Relaxed structures from a DFT study of the aqueous equilibrium [Cd(C2O4)(H2O)4] + C2O4²⁻ ⇌ [Cd(C2O4)2(H2O)2]²⁻ + 2 H2O; ligand, in any protonation state: oxalate

They can include metastable forms and fragments. Learned potentials proposed many of the starting structures.

A dissolved species (4 C, 1 Cd, 4 H and 10 O atoms, charge -2, singlet), relaxed in B3LYP-D4 in a continuum of water:
19
pbc="F F F"
Cd -0.056 -0.015 -0.062
O -1.258 1.831 0.519
C -1.436 2.028 1.764
O -2.069 2.978 2.254
C -0.798 0.974 2.755
O -0.154 0.01 2.232
O -0.964 1.149 3.975
O 2.09 0.713 -0.433
C 2.938 -0.179 -0.748
O 4.142 0.025 -0.987
C 2.41 -1.666 -0.842
O 1.176 -1.856 -0.592
O 3.221 -2.555 -1.153
O -0.589 0.523 -2.338
O -1.956 -1.486 -0.085
H -2.114 -1.859 -0.968
H -0.269 -0.176 -2.932
H -2.765 -0.991 0.124
H -1.548 0.552 -2.483

A dissolved species (4 C, 1 Cd, 6 H and 11 O atoms, charge -2, singlet), relaxed in B3LYP-D4 in a continuum of water:
22
pbc="F F F"
Cd 0.22 0.107 -0.343
O -0.954 -1.794 2.268
C -1.885 -0.97 2.544
O -3.045 -1.277 2.883
C -1.553 0.546 2.439
O -1.065 0.972 1.344
O -1.81 1.259 3.43
O -0.751 1.134 -2.129
C -0.202 2.211 -2.526
O -0.572 2.884 -3.503
C 1.048 2.725 -1.706
O 1.423 2.015 -0.719
O 1.587 3.784 -2.072
O 1.394 -0.877 1.443
O 1.73 -1.062 -1.82
O -1.063 -1.882 -0.506
H -1.092 -2.147 0.441
H 0.586 -1.278 1.877
H 2.37 -0.435 -2.194
H -0.566 -2.582 -0.96
H 1.934 -1.626 1.145
H 2.269 -1.708 -1.335

A dissolved species (4 C, 1 Cd, 2 H and 9 O atoms, charge -2, singlet), relaxed in B3LYP-D4 in a continuum of water:
16
pbc="F F F"
Cd -0.068 -0.025 -0.009
O 1.349 1.659 0.465
C 0.83 2.823 0.519
O 1.446 3.866 0.785
C -0.718 2.93 0.222
O -1.326 1.847 -0.068
O -1.248 4.05 0.287
O 1.336 -1.791 -0.138
C 1.073 -2.638 -1.053
O 1.706 -3.686 -1.259
C -0.156 -2.316 -1.991
O -0.806 -1.246 -1.746
O -0.418 -3.115 -2.904
O -1.127 -0.811 1.925
H -1.299 -0.097 2.562
H -0.575 -1.451 2.405

A dissolved species (4 C, 1 Cd, 8 H and 12 O atoms, charge -2, singlet), relaxed in B3LYP-D4 in a continuum of water:
25
pbc="F F F"
Cd -0.436 0.55 -0.056
O 0.918 2.348 -0.252
C 2.092 2.439 -0.751
O 2.778 3.479 -0.76
C 2.69 1.169 -1.39
O 3.394 0.432 -0.654
O 2.394 0.954 -2.599
O -1.676 -1.399 0.127
C -1.517 -2.061 1.203
O -1.849 -1.675 2.349
C -0.772 -3.406 1.069
O -1.425 -4.466 1.194
O 0.47 -3.302 0.843
O -0.121 -0.106 -2.309
O 1.307 -0.718 0.881
O -1.194 0.965 2.159
O -2.258 1.845 -0.834
H -0.062 -1.073 -2.361
H 0.77 0.226 -2.575
H 1.113 -1.692 0.805
H 2.136 -0.53 0.393
H -1.577 0.077 2.382
H -1.949 1.574 2.141
H -2.141 2.784 -0.614
H -3.084 1.587 -0.392

A dissolved species with 12 outer waters (4 C, 1 Cd, 28 H and 22 O atoms, charge -2, singlet), relaxed in B3LYP-D4 in a continuum of water:
55
pbc="F F F"
Cd -0.436 0.511 -0.449
O -1.186 2.596 0.293
C -1.04 2.86 1.532
O -1.414 3.903 2.09
C -0.331 1.748 2.388
O -0.154 0.627 1.844
O 0.018 2.049 3.555
O 1.877 0.585 -0.697
C 2.449 -0.497 -0.995
O 3.686 -0.647 -1.126
C 1.537 -1.757 -1.225
O 0.3 -1.61 -0.986
O 2.074 -2.808 -1.621
O -0.671 1.292 -2.623
O -2.574 -0.443 -0.25
H -2.645 -1.136 -0.942
H -1.429 0.836 -3.072
H -3.172 0.296 -0.511
H -0.897 2.251 -2.578
O -1.564 1.811 5.822
H -0.955 1.8 5.052
H -0.988 1.946 6.589
O -1.883 -4.98 -2.854
H -1.827 -5.129 -3.81
H -0.951 -5.068 -2.525
O -2.543 4.222 4.645
H -2.1 4.095 3.779
H -2.272 3.434 5.161
O -2.625 -0.177 -3.807
H -2.454 -1.007 -3.291
H -3.515 0.102 -3.542
O -3.78 1.985 -0.704
H -3.8 2.235 -1.641
H -2.945 2.37 -0.365
O 0.622 -5.109 -1.785
H 1.233 -5.743 -2.19
H 1.125 -4.254 -1.745
O -1.109 3.963 -2.072
H -1.973 4.344 -2.294
H -1.191 3.672 -1.135
O 5.309 1.512 -0.632
H 4.718 0.741 -0.813
H 6.204 1.176 -0.787
O 1.804 0.182 4.507
H 1.161 0.862 4.184
H 2.553 0.691 4.853
O -2.019 -2.307 -2.237
H -1.11 -2.193 -1.874
H -2.078 -3.259 -2.493
O 2.506 -1.408 2.319
H 3.348 -1.827 2.548
H 2.288 -0.845 3.099
O 5.337 -2.799 -1.504
H 4.656 -2.095 -1.387
H 4.825 -3.598 -1.698
